Within r2SCAN meta-GGA, Ga$_{10}$Fe$_{5}$Ge (P2/m) is found to have a maximum atomic magnetic moment μ$_{max}$ of 3.00 μB, a μ$_{0M}$ of 0.00 T and an energy gain of the FM state over the most stable alternative spin configuration of -20.1 meV per magnetic atom.
CdNi$_{2}$Lu (Fm$\bar{3}$m) was studied in r2SCAN meta-GGA, where its theoretical density equals 10.51 g/cm³, its energy above the convex hull of competing phases equals 145 meV atom⁻¹, its cohesive energy equals 3.88 eV/atom and its N(E$_{F}$) equals 0.67 per eV per atom.
Within r2SCAN meta-GGA, ZnB2S4 (I-4, #82) is found to have a shear modulus of elasticity of 55 GPa and a modulus of elasticity in tension of 136 GPa.
Within r²SCAN+rVV10, SbNOF8 (P1) (no spin) is found to have a theoretical density of 3.39 g/cm³ and a cohesive energy of 3.23 eV/atom.